First-principles data

Within DD-RSH-CAM, Cu at an interstitial site in rutile germanium dioxide (remark: a lower state may be missing; a further charge may be stable; this method missed its lab check) is found to have a q_max (stable charge states) of 3 e and a lowest thermodynamically stable charge state of 0.00 e. An Ir dopant on a Nb site in zeta-niobium pentoxide was studied in r2SCAN with HSE06 band edges (remark: a further charge may be stable), where its q_max (stable charge states) equals 4 e and its lowest thermodynamically stable charge state equals -2 e. Within r2SCAN+rVV10 with HSE06 band edges, a F dopant on a Se site in ordered GeSe0.25S0.75 (P-1, no. 2) (atomically ordered alloy) (remark: this method missed its lab check) is found to have a q_max (stable charge states) of 1 e and a lowest thermodynamically stable charge state of -1 e. Within DD-RSH-CAM, a Nb dopant on an Al site in ordered In0.5Al0.5P (P-4m2, no. 115) (remark: a charge may not be stable) is found to have a q_max (stable charge states) of 2 e.